DFT results

compound; symmetry; functional; result
Na2TlIn6; R-3m; DFT (r2SCAN); Fermi-level DOS including spin-orbit effects 0.40 per eV per atom
AlAsO4; Cmcm; DFT (r2SCAN); ΔE(VB1–VB2) 0.00 eV
SrYTe2; R-3m, #166; r²SCAN+rVV10; "wavelength of the dip in R(λ) 610 nm; reflectivity at the dip wavelength 9 %"
C8H8N2O2S4Zn; P-1, #2; r²SCAN+rVV10; formation energy -0.10 eV atom⁻¹